[r2SCAN meta-GGA] BaO6Ta2 (P4/mmm): softest optical mode frequency at q = 0 (negative if unstable) = 41.18 cm⁻¹, average high-frequency dielectric constant = 4.912, orientation-averaged phonon thermal conductivity at 300 K = 6.296 W m⁻¹ K⁻¹, lattice contribution to the thermal conductivity normal to the c axis at 300 K = 7.854 W m⁻¹ K⁻¹, isotropic average of the lattice thermal conductivity tensor at 300 K in the absence of isotopic disorder = 6.304 W m⁻¹ K⁻¹, orientationally averaged refractive index in the long-wavelength limit = 2.216
[HSE06 hybrid DFT] PdPbF6 (R-3), -2% biaxial strain in the (0001) plane (remark: doubtful: it relaxed to a cell whose proportions differ from the given one's by over 8%): softest optical mode frequency at q = 0 (negative if unstable) = 70.37 cm⁻¹
[PET-OMAD-S (machine-learned potential)] Ti3Ta3Si4 (Amm2): softest optical mode frequency at q = 0 (negative if unstable) = 98.58 cm⁻¹
[DFT (PBEsol)] AuNiSn4 (P4/mmm): softest optical mode frequency at q = 0 (negative if unstable) = 59.75 cm⁻¹, basal-plane ρ_e-ph at 300 K = 13.43 micro-ohm cm, c-axis resistivity due to electron-phonon scattering at 300 K = 14.03 micro-ohm cm, electron-phonon coupling strength λ = 0.482, electron mean free path (EMFP) at 300 K = 8.483 nm
[r2SCAN meta-GGA] Cs4ZnP2 (R-3m), -0.8% biaxial strain in the (0001) plane: softest optical mode frequency at q = 0 (negative if unstable) = 33.91 cm⁻¹, average high-frequency dielectric constant = 4.633, orientationally averaged refractive index in the long-wavelength limit = 2.152
[MACE-MPA-0 (machine-learned potential)] C15 NbCo2 (Fd-3m), +1% biaxial strain in the (001) plane: softest optical mode frequency at q = 0 (negative if unstable) = 70.38 cm⁻¹
[DFT (PBEsol)] Ni3W (P6_3/mmc): softest optical mode frequency at q = 0 (negative if unstable) = 99.91 cm⁻¹, basal-plane ρ_e-ph at 300 K = 28.22 micro-ohm cm, c-axis resistivity due to electron-phonon scattering at 300 K = 73.26 micro-ohm cm, electron-phonon coupling strength λ = 0.379, electron mean free path (EMFP) at 300 K = 4.536 nm
[r2SCAN meta-GGA] Bi2PY3 (P-3m1): softest optical mode frequency at q = 0 (negative if unstable) = 71.97 cm⁻¹
[SevenNet-l3i5 (machine-learned potential)] MnO3Zn (R-3): softest optical mode frequency at q = 0 (negative if unstable) = 120.7 cm⁻¹
[HSEsol] ZrPt2 (Immm), on the lattice of NbPt2: softest optical mode frequency at q = 0 (negative if unstable) = 106.8 cm⁻¹
[r2SCAN meta-GGA] Ti3Sn (Pm-3m): softest optical mode frequency at q = 0 (negative if unstable) = 161.4 cm⁻¹
[PET-OMat-S (machine-learned potential)] Rb2LiBi (Cmcm), +1% biaxial strain in the (001) plane: softest optical mode frequency at q = 0 (negative if unstable) = 35.06 cm⁻¹
[r2SCAN meta-GGA] beta-PbO2 (P42/mnm), +1.5% biaxial strain in the (110) plane, other dimensions held: softest optical mode frequency at q = 0 (negative if unstable) = 74.63 cm⁻¹
[r2SCAN meta-GGA] Hg2Be3S5 (R3m): softest optical mode frequency at q = 0 (negative if unstable) = 24.48 cm⁻¹
[DFT-LDA] LiIrTe2 (P-3m1), +2.25% shear strain between [11-20] and [1-100]: softest optical mode frequency at q = 0 (negative if unstable) = 147.8 cm⁻¹
[SG4] CdZn6Zr2 (P6/mmm): softest optical mode frequency at q = 0 (negative if unstable) = 83.65 cm⁻¹
[DFT (PBEsol)] Al3As3GaSb (R3m): softest optical mode frequency at q = 0 (negative if unstable) = 43.11 cm⁻¹
[r2SCAN meta-GGA] Ru2V (Immm), -1.6% biaxial strain in the (100) plane: softest optical mode frequency at q = 0 (negative if unstable) = 88.73 cm⁻¹
[DFT (PBEsol)] CdInO4Y (R3m): softest optical mode frequency at q = 0 (negative if unstable) = 52.53 cm⁻¹
[HISS] B2F10Li3Na (C2/m), -0.5% biaxial strain in the (001) plane: softest optical mode frequency at q = 0 (negative if unstable) = -93.62 cm⁻¹
[PET-MAD-S 1.6 (machine-learned potential)] Hf2N2Zr (R3m): softest optical mode frequency at q = 0 (negative if unstable) = 74.24 cm⁻¹
[HSE06 hybrid DFT] IrNiSr (Imma): softest optical mode frequency at q = 0 (negative if unstable) = 82.62 cm⁻¹
[r2SCAN meta-GGA] foordite (Nb2O6Sn), -4.5% biaxial strain in the (001) plane: softest optical mode frequency at q = 0 (negative if unstable) = 54.52 cm⁻¹, average high-frequency dielectric constant = 6.468, orientationally averaged refractive index in the long-wavelength limit = 2.543
[HSE06+D3(BJ)] moncheite (PtTe2): softest optical mode frequency at q = 0 (negative if unstable) = 116.7 cm⁻¹